Calculated properties

formula & space group & system & method & remark & result \\
\hline
Li₂HgSiSe₄ & Pmn2₁, orthorhombic & - & PET-OMAD-S (machine-learned potential) & - & V/N 23.7 A^3/atom \\
Co₂Pd₂Fe & I4mm, tetragonal & - & EAM (force field) & - & frequency of the lowest Γ-point optical mode (negative values denote imaginary frequencies) 102.1 1/cm \\
TeSbCl & P3m1, trigonal & - & HSE06+D3 & - & elastic modulus C33 19.56 GPa; elastic modulus C44 6.71 GPa; Poisson's ratio (Voigt–Reuss–Hill average) 0.243 \\
cubic double perovskite Ba₂UZnO₆ & - & +3% equibiaxial strain in (001) & SevenNet-0 (machine-learned potential) & - & strain-induced change in total energy 9.570 meV per atom; mean in-plane stress σ_∥ (positive = tensile) 3.191 GPa \\
VFeIrNi & Pmmm, orthorhombic & +0.5% equibiaxial strain in (001) & DFT (PBEsol) & doubtful & lattice constant a 3.610 angstrom; lattice parameter b 3.664 angstrom; unit cell dimension c 3.633 angstrom; crystal density 12.36 g/cc; average distance from each atom to its closest neighbor 2.561 angstrom; shortest V–neighbor distance in the first coordination shell 2.561 angstrom \\
CaHF & P-43m & - & DFT (r2SCAN) & - & median energy of optical transitions 9.382 eV; total-energy difference E − E(ordered F4̄3m) -7.293 meV per atom \\
In₅GaN₂As₄ & Cm, monoclinic & -1% equibiaxial strain in (010) & GAM & - & V/N 24.6 A^3/atom \\
Ga₂AlB₂As₅ & Cm, monoclinic & (010) plane strained biaxially by +1%, remaining dimensions unchanged & vdW-DF-cx & - & computed smallest direct gap 0.460 eV \\